With rev-vdW-DF2, we obtain for the process Al(Me-amd)(C2H5)2_ad → Al(Me-amd)(C2H5)_ad + C2H5_ad on the Al/Ni-terminated NiAl(110) slab (Me-amd: N,N'-dimethylacetamidinate) a TS Al···C distance (bond cleavage) of 2.48 Å, an imaginary frequency of the transition state (magnitude, rigid slab) of 74 cm^-1, a Q_ads^TS (Bader, net) of -0.31 e and a zero-point energy contribution to the forward activation barrier of -0.04 eV.
Calculations on the reaction AlH(Cp)* → AlH* + (Cp)* on Al-terminated Al3Ta(110) with rev-vdW-DF2 (remark: the saddle has no imaginary mode on a rigid slab) yield a TS Al···C distance (bond cleavage) of 3.08 Å, a Q_ads^TS (Bader, net) of -0.74 e and a zero-point energy contribution to the forward activation barrier of -0.03 eV.
Calculations on the reaction Al(CH2CHCH2)(C2H5)* → Al(C2H5)* + CH2CHCH2* on Al/Ir-terminated IrAl(110) with rev-vdW-DF2 yield a TS Al···C distance (bond cleavage) of 2.94 Å, an imaginary frequency of the transition state (magnitude, rigid slab) of 135 cm^-1, a Q_ads^TS (Bader, net) of 0.55 e and a zero-point energy contribution to the forward activation barrier of -0.03 eV.
Calculations on the reaction Al(CH3)ClF* → AlClF* + CH3* on Al-terminated Al3Ti(110) with rev-vdW-DF2 yield a TS Al···C distance (bond cleavage) of 2.69 Å, an imaginary frequency of the transition state (magnitude, rigid slab) of 51 cm^-1, a Q_ads^TS (Bader, net) of -1.35 e and a zero-point energy contribution to the forward activation barrier of -0.01 eV.
Calculations on the reaction Al(Me-amd)(CH3)* → Al(Me-amd)* + CH3* on Al-terminated θ-CuAl2(001) (Me-amd: N,N'-dimethylacetamidinate) with rev-vdW-DF2 (remark: the barrier may be too low, as DFT didn't follow the whole path) yield a TS Al···C distance (bond cleavage) of 2.62 Å, an imaginary frequency of the transition state (magnitude, rigid slab) of 62 cm^-1, a Q_ads^TS (Bader, net) of 0.00 e and a zero-point energy contribution to the forward activation barrier of -0.03 eV.
With rev-vdW-DF2, we obtain for the reaction Al(CH3CH(CH2)CH3)2(EtCp)* → Al(CH3CH(CH2)CH3)(EtCp)* + CH3CH(CH2)CH3* on Al/Co-terminated CoAl(110) (remark: the program warned about an electronic state) a TS Al···C distance (bond cleavage) of 2.44 Å, an imaginary frequency of the transition state (magnitude, rigid slab) of 141 cm^-1, a Q_ads^TS (Bader, net) of -0.78 e and a zero-point energy contribution to the forward activation barrier of 0.01 eV.
Calculations on the Al(C2H5)2* fragmentation step giving Al(C2H5)* + C2H5* on a RhAl(110) slab with an Al/Rh mixed termination with rev-vdW-DF2 yield a TS Al···C distance (bond cleavage) of 2.61 Å, an imaginary frequency of the transition state (magnitude, rigid slab) of 127 cm^-1, a Q_ads^TS (Bader, net) of 0.42 e and a zero-point energy contribution to the forward activation barrier of -0.05 eV.
With rev-vdW-DF2, we obtain for the surface reaction Al(CH3)3Cl* + TiCl3* → Al(CH3)2Cl* + Ti(CH3)Cl3* on the Al-terminated γ-TiAl(110) surface (remark: the saddle is only one stage's, and another may be higher; DFT didn't follow the whole path) a TS Al···C distance (bond cleavage) of 2.14 Å, a C-Ti separation at the saddle point for the nascent bond of 2.73 Å, an imaginary frequency of the transition state (magnitude, rigid slab) of 161 cm^-1, a Q_ads^TS (Bader, net) of -1.88 e and a zero-point energy contribution to the forward activation barrier of -0.03 eV.
With rev-vdW-DF2, we obtain for Al(CH3)2(a) → Al(CH3)(a) + CH3(a) at the Al-terminated RuAl(100) surface a TS Al···C distance (bond cleavage) of 3.56 Å, an imaginary frequency of the transition state (magnitude, rigid slab) of 32 cm^-1, a Q_ads^TS (Bader, net) of -1.17 e and a zero-point energy contribution to the forward activation barrier of -0.03 eV.
With rev-vdW-DF2, we obtain for the reaction Al(Me-amd)(C2H5)* → Al(Me-amd)* + C2H5* on Al/Sc-terminated Al3Sc(111) (Me-amd: N,N'-dimethylacetamidinate) a TS Al···C distance (bond cleavage) of 2.56 Å, an imaginary frequency of the transition state (magnitude, rigid slab) of 123 cm^-1, a Q_ads^TS (Bader, net) of -0.49 e and a zero-point energy contribution to the forward activation barrier of -0.04 eV.